Simulation summary

With r²SCAN+rVV10, we obtain for an N atom (bonded to H, C and Si, and to Zr of the surface) of intact adsorbed SiH2(NHtBu)2 on clean (-111)-oriented monoclinic ZrO2 surface (0.75 nm⁻² coverage) a N-H bond distance of 1.02 angstrom, a N-C bond distance of 1.51 angstrom, a N-Si bond distance of 1.79 angstrom, an interatomic distance of the N-Zr bond (adsorbate to substrate) of 2.53 angstrom and a vertical offset Δz from the highest non-H atom of the pre-adsorption surface of 1.6 angstrom. Calculations on an N atom (in C11H24N3Zr; bonded to H, 2 C and Zr; donating an H bond to O) of reacted ZrCp(NMe2)3 (turned into C11H24N3Zr (with H from the slab, on Hf and O)) on hydroxylated (001) face of monoclinic-phase HfO2 bearing 7.6 bridging OH groups per square nanometer (0.95 nm⁻² coverage) with r²SCAN+rVV10 (remark: other products may be lower) yield a N-H bond distance of 1.02 angstrom, a d_min(N–C) of 1.47 angstrom, a maximum N–C bond length of 1.48 angstrom, a N-Zr bond distance of 2.49 angstrom, a H···O distance as donor D in D–H···O of 2.27 angstrom and a vertical offset Δz from the highest non-H atom of the pre-adsorption surface of 2.4 angstrom. Calculations on an N atom (bonded to H and 2 C, and to Al of the surface) of intact adsorbed HNMe2 on clean surface of Al2O3 in the amorphous phase (0.90 nm⁻² coverage) with r²SCAN+rVV10 (remark: one small patch, and a learned potential made the glass) yield a N-H bond distance of 1.02 angstrom, a N-C bond distance of 1.48 angstrom, an interatomic distance of the N-Al bond (adsorbate to substrate) of 1.99 angstrom and a vertical offset Δz from the highest non-H atom of the pre-adsorption surface of 1.6 angstrom. With r²SCAN+rVV10, we obtain for a surface N atom (bonded to H and 3 Ti, and to Ti of the adsorbate; level with the adsorbate-free surface's top heavy atom; one of 2 alike) beside the adsorbed product of the step N-Ti(NEtMe)3* + NH3 → N-Ti(NH2)(NEtMe)2* + HNEtMe (earlier: Ti(NEtMe)4 binds at N-H and loses NEtMe as HNEtMe) on TiN(111), with a full layer of NH in the places of the next N (coverage 1.08 per nm²) (remark: an idealized termination; the product may have lower forms) a N-H bond distance of 1.02 angstrom, a d_min(N–Ti) of 2.03 angstrom, a maximum N–Ti bond length of 2.10 angstrom and a nitrogen–titanium bond distance to the adsorbate of 2.44 angstrom. Calculations on an N atom (in H3N2; bonded to H and N, and to Ga of the surface; accepting an H bond from O) of the adsorbed product of the step OH* + N2H4 → NHNH2* + H2O on OH-covered β-Ga2O3(010) (terminal hydroxyl density 5.8 nm⁻², bridging hydroxyl density 5.8 nm⁻²) (0.73 nm⁻² coverage) with r²SCAN+rVV10 (remark: the product may have lower forms) yield a N-H bond distance of 1.02 angstrom, a d_N-N of 1.46 angstrom, an interatomic distance of the N-Ga bond (adsorbate to substrate) of 1.87 angstrom, an accepted H-bond length (H···acceptor, O donor) of 1.87 angstrom and a vertical offset Δz from the highest non-H atom of the pre-adsorption surface of 0.1 angstrom. Calculations on an N atom (bonded to 3 H, and to Si of the surface) of intact adsorbed NH3 on clean (10-10) surface of β-Si3N4 (0.76 nm⁻² coverage) with r²SCAN+rVV10 yield a N-H bond distance of 1.02 angstrom, an interatomic distance of the N-Si bond (adsorbate to substrate) of 1.90 angstrom and a vertical offset Δz from the highest non-H atom of the pre-adsorption surface of 2.1 angstrom.